First-principles data

When an In atom (neighbours O at 2.10, 2.13, 2.19, 2.22, 2.26 and 2.27 Å; nearest metal Zn at 3.06 Å; 4.82 Å from the defect) at an O vacancy (charge +1; the missing O was bonded to 3 In and 1 Ga; nearest metals Ga at 1.8 Å, In at 2.3 Å, In at 2.5 Å, In at 2.7 Å and Ga at 3.3 Å) in amorphous InGaZnO4 of low density (5.53 g/cm³) is calculated with HSE06 on r2SCAN geometries (remark: not checked against measurements; a learned potential made the glass; this method's Ga and In couplings were 30 to 70% too small in two measured radicals; the isotropic part lacks core polarization; this form is never the stable one in HSE06), the isotropic ¹¹⁵In hyperfine coupling is 92.0 MHz, the principal ¹¹⁵In hyperfine value (smallest in size) is 88.0 MHz, the principal ¹¹⁵In hyperfine value (middle in size) is 89.0 MHz and the principal ¹¹⁵In hyperfine value (largest in size) is 99.0 MHz.